Calculated properties

1. Si37C35 (space group P3m1): r2SCANh theoretical band gap 2.57 eV
2. Cs2Mg2S3 (space group C2/m): HSE06 theoretical band gap 3.47 eV
3. Ti4Au6N3 (space group R-3m): r2SCAN shear modulus 58 GPa, Young's modulus 158 GPa
4. La$_2$Mg$_3$Si$_3$O$_{12}$ (space group I4$_1$/acd, #142): HSE06 theoretical band gap 5.47 eV
5. Bi$_2$Ti$_2$O$_7$ (space group Cc, #9), (021) surface: r2SCAN surface energy 0.72 J/m2
6. Hf$_2$BN (space group P$\bar{6}$m2, #187): r2SCAN volume 12.4 Å³/atom
7. ZnSi$_7$AsP (space group R3m, #160): r2SCAN+rVV10 formation energy -0.07 eV/atom
8. Cs3K(SO4)Te (space group P21/m): HSE06 magnetic moment 0.00 μB/atom
9. BiMgZnVO$_6$ (space group P2$_1$/m, #11): r2SCAN hole self-trapping energy 0.32 eV, depth of the self-trapped hole's level 0.75 eV
10. RbBa3Hf3O8ClF2 (space group P4/nmm): r2SCAN formation energy -3.56 eV/atom
11. RbPtTe (space group P2$_1$3, #198): r2SCAN formation energy -0.66 eV/atom
12. Mo$_2$N$_3$ (space group P6$_3$/mcm, #193), (0001) surface: r2SCAN+rVV10 work function 4.39 eV
13. PdSe$_2$O$_5$ (space group C2/c, #15), (100) surface: r2SCAN+rVV10 ionization potential 5.43 eV
14. Nb$_2$GeC MAX phase (space group P6$_3$/mmc, #194), (10$\bar{1}$0) surface: r2SCAN+rVV10 surface energy 2.21 J/m2
15. Y$_5$CuTe$_4$ (space group I4/m, #87): r2SCAN+rVV10 volume 28.0 Å³/atom
16. Sc$_8$C$_3$O (space group P$\bar{3}$m1, #164), no spin: r2SCAN density 3.30 g/cm³, cohesive energy 5.77 eV/atom, states at Fermi level 1.005 per eV per atom
17. KCr3Ir2S8 (space group C2/m): r2SCAN density 5.26 g/cm³, energy above competing phases 49 meV/atom, cohesive energy 4.41 eV/atom
18. NaMgSF (space group Pnma, #62): HSE06 theoretical band gap 4.15 eV
19. Mn2FeO5 (space group Cmcm), neutral O vacancy: r2SCAN change of the net moment by a vacancy 2 μB
20. ScNiSi (space group Pnma, #62): r2SCAN formation energy -0.91 eV/atom
21. Al$_2$S$_3$ (space group R$\bar{3}$c, #167): r2SCAN+rVV10 volume 17.1 Å³/atom
22. Pt$_3$Te$_2$ (space group R32, #155): r2SCAN magnetic moment 0.00 μB/atom
23. MgGeV$_2$O$_8$ (space group C2/m, #12): HSE06 magnetic moment 0.00 μB/atom
24. Li$_3$Ta$_8$Co$_8$Ga$_3$Sn$_5$ (space group R3m, #160), (02$\bar{2}$1) surface, no spin: r2SCAN (remark: may be polar) surface energy 2.37 J/m2